With optB88-vdW//r2SCAN+rVV10, we obtain for the reaction MoO2Br2 → MoO2Br* + Br* at a full inhibitor layer of bis(dimethylamino)dimethylsilane (bound by SiMe2(NMe2)2 → SiC4H12N* + C2H6N*; 1.3 per nm²) on clean (110) facet of W (1.48 nm² cell) (remark: not checked against measurements; a lower path may exist; from a constrained structure, not a true saddle; the inhibitors move aside, over an unknown barrier; the top may be a constrained point on the way into the layer) a transition-state energy (relative to the separated reactants) of -0.56 eV and a shift of the transition-state energy by the inhibitor (inhibited less uninhibited surface, each at its best site) of 4.41 eV.
Calculations on the reaction N-H* + MoO2Cl2 → N-MoO2Cl* + HCl at a full inhibitor layer of aniline (bound by aniline + NH2* → C6H6N* + NH3; 3.8 per nm²), less one molecule per cell, on monoclinic HfO2(001) after amination to coverages of 3.8 nm⁻² bridging NH2 and 3.8 nm⁻² bridging OH (1.06 nm² cell) with ωB97M-V//r2SCAN+rVV10 (remark: not checked against measurements; an unconfirmed saddle; the slab has a lower form) yield a transition-state energy (relative to the separated reactants) of -0.91 eV, an activation barrier (from the adsorbed state) of 0.83 eV and a shift of the transition-state energy by the inhibitor (inhibited less uninhibited surface, each at its best site) of -0.06 eV.
With r2SCAN+rVV10, we obtain for the reaction [CHO2]* + Ru(tmm)(CO)3 → [CHO2]Ru(tmm)(CO)2* + CO (Ru(tmm)(CO)3 = tricarbonyl(trimethylenemethane)ruthenium) at a full inhibitor layer of HCOOH (bound by HCOOH → CHO2* + ½ H2; 6.7 per nm²) on clean (111) facet of Cu (1.48 nm² cell) (remark: not checked against measurements; an unconfirmed saddle) a transition-state energy (relative to the separated reactants) of 1.30 eV and an activation barrier (from the adsorbed state) of 1.85 eV.